{"formula": "SnSi7C8", "sg": "Pm", "xc": "GGA-PBEsol", "formation energy [eV/atom]": -0.1}
{"formula": "IrAl2", "sg": "Fm-3m", "xc": "GGA-PBEsol", "formation energy [eV/atom]": -0.7}
{"formula": "InScAlN3", "sg": "P3m1", "xc": "GGA-PBE", "remark": "doubtful: it includes the strain energy of another functional's geometry", "formation energy [eV/atom]": -0.9}
{"formula": "Mn4GaAlB4", "sg": "C2/m", "xc": "GGA-PBE", "formation energy [eV/atom]": -0.4}